MoHfN$_{2}$ (space group P$\bar{6}$m2) (-0.8% uniaxial deformation along [1$\bar{1}$00]) was studied in r2SCAN, where its DOS within ~0.2 eV of E$_{F}$ equals 0.394 states/eV per atom.